Calculated properties

cubic indium monophosphide [F-43m], cadmium–phosphorus defect pair (Cd_{In}–P_{In}), charge -1, C1 symmetry, local vibrational mode: the 3rd highest of 10, mostly of atoms other than the defect's P, in a phonon gap / r2SCAN meta-GGA (remark: less sure, as it changed much with one k-point) / squared amplitude of the mode's normalized mass-weighted eigenvector on one P atom 2.26 Å from the defect's P 0.28 / normalized kinetic energy distribution (KED) weight of the P atom contributing most to the mode out of 3 nearby 0.14 / squared amplitude of the normalised mass-weighted eigenvector on a nearby P atom (2nd largest value among 3 such atoms) 0.09 / fraction of the mode's kinetic energy on a nearby P atom (3rd largest contribution among 3 such atoms) 0.07 / squared amplitude of the mode's normalized mass-weighted eigenvector on one P atom 2.28 Å from the defect's P 0.04
hydroxylated monoclinic HfO2(-111), with 2.3 terminal OH and 2.3 bridging OH per nm², surface Hf atom (bonded to H and 6 O; 2.1 Å below the adsorbate-free surface's top heavy atom) beside intact adsorbed AlHMe2, coverage 0.76 per nm² / PBEsol ΔSCF on r²SCAN+rVV10 geometries (remark: its lab check passed, but had no case like this; its calibration, in a metal, may not carry over; a bond of the surface opens; less sure for a transition metal in a compound) / binding energy E_b of the hafnium 4f7/2 level with respect to the vacuum level of the surface without adsorbates (calibrated to one measured line) 20.96 eV
P42/mnm bct GaN (100) film, free-standing, 6 cation layers, hkl for a 5.5 × 5.5 × 3.2 Å cell, 2×1 in-plane cell, +4 H2O per face per 35 Å² / r²SCAN+rVV10 (remark: the same calculation in HSE06 missed its lab check; sensitive to the arrangement of H; the k-mesh can miss a band edge) / ionization energy from the bulk VBM averaged over both surfaces 4.42 eV
α-aluminum(III) oxide, magnesium–nitrogen defect pair (Mg_{Al}–N_{O}), charge state +2 / r2SCAN meta-GGA (remark: such values missed their lab check) / initial-state chemical shift of the oxygen 1s binding energy for one atom 1.7 Å from the centre of the defect, referenced to the perfect lattice 3.49 eV / initial-state chemical shift of the oxygen 1s binding energy for one atom 2.2 Å from the centre of the defect, referenced to the perfect lattice 3.76 eV / initial-state chemical shift of the oxygen 1s binding energy for one atom 2.3 Å from the centre of the defect, referenced to the perfect lattice 0.47 eV / initial-state chemical shift of the oxygen 1s binding energy for one atom 2.4 Å from the centre of the defect, referenced to the perfect lattice 0.21 eV / initial-state chemical shift of the oxygen 1s binding energy for one atom 2.7 Å from the centre of the defect, referenced to the perfect lattice 0.05 eV / initial-state chemical shift of the oxygen 1s binding energy for one atom 2.8 Å from the centre of the defect, referenced to the perfect lattice 1.24 eV
parallel-stacked CdCl2 on top of ZrSe2, halfway from AbC AbC to AbC BcA stacking, stacking sequence read from the bottom up, capital letters denote anions, lattice-matched by strain / rev-vdW-DF2 (remark: not checked against measurements) / electrostatic potential of the top vacuum region relative to the bottom one 54.8 mV
interstitial Ga in amorphous Al3O3N, charge state +2, averaged over the lowest-energy site in each cell / r2SCAN meta-GGA (remark: a learned potential made the glass) / Bader charge on the Ga atom 1.27 e / total spin moment M_tot 1 μB
TiAl3 [I4/mmm], Re migration by the vacancy mechanism, starting from Re on Al's site and a vacancy of Al, whose lowest pair has Re moved to Ti's site, rich limits set by the pure elements or spontaneous vacancies, ignoring other compounds / optB86b-vdW on r²SCAN geometries (remark: the same calculation in r2SCAN missed its lab check; diffusion in real samples may be far faster) / activation energy of diffusion with equilibrium vacancies, Ti-rich 2.63 eV / activation energy of diffusion with equilibrium vacancies, Al-rich 3.17 eV
amorphous Ga-Zn oxide (Ga:Zn = 5:1), O atom (neighbours Ga at 1.91 Å (which has 4 O), Ga at 1.93 Å (4 O), Ga at 2.00 Å (4 O); 2.1 Å from the defect) at an O vacancy (charge +2; the missing O was bonded to 3 Ga; nearest metals Ga at 1.9 Å, Ga at 2.8 Å, Ga at 2.9 Å, Ga at 3.1 Å and Ga at 3.6 Å) / LAK ΔSCF on r²SCAN geometries (remark: not checked against measurements; a learned potential made the glass; includes a lasting rearrangement of the glass; without the cell's charged background, about 0.2 eV higher per unit of positive charge) / O 1s core-level binding energy shift relative to the O average in the defect-free film 0.95 eV
zincblende gallium monophosphide, nitrogen–vacancy defect pair (N_{P}–Va_{P}), charge state -1, C1 symmetry / PBEsol at r²SCAN's lattice / mean bond length d_N–Ga from the defect N to its 4 nearest Ga atoms (64-atom host supercell, 1×1×1 k-mesh) 2.045 Å
the reaction Al(CH3)3* → Al(CH3)2* + CH3* on Al/Sc-terminated Al3Sc(111) precovered with 5.2 I per nm², 1.16 nm² cell / rev-vdW-DF2 (remark: this method puts whole depositions too far uphill; the layer rearranges into a higher form than its reference, and a lower one may exist) / reaction energy with each species adsorbed separately -0.23 eV
SiH3SiH2SiH2* on CsCl-structured RuSi(110), Ru/Si-terminated, precovered with 7.2 Cl nm⁻², surface cell area 0.97 nm² / RPBE//rev-vdW-DF2 (remark: the same calculation in rev-vdW-DF2 missed its lab check on clean surfaces; the surface itself rearranges; the layer rearranges into a higher form than its reference, and a lower one may exist) / formation energy referenced to gas-phase SiH4 and H2 0.99 eV
wurtzite GaN with Ca on 33.3% of the cation sites and Nb on 16.7% of the cation sites, stress-free, one quasi-random Ga24Ca16Nb8N48 cell, uniform polarization reversal through the layered hexagonal structure / r2SCAN meta-GGA (remark: not checked against measurements) / ferroelectric switching barrier 128.2 meV per formula unit / energy difference between the reversed and initial states at fixed dopant positions -12.2 meV per formula unit / spontaneous polarization P_s (half the switched charge along c) 107.8 μC cm⁻²